Calculated properties

Formula, Space group, Functional, Remark, E_f [eV/atom]
tetragonal K2NaHfOF5, No. 107, SCAN+rVV10, doubtful: it includes the strain energy of another functional's geometry, -3.44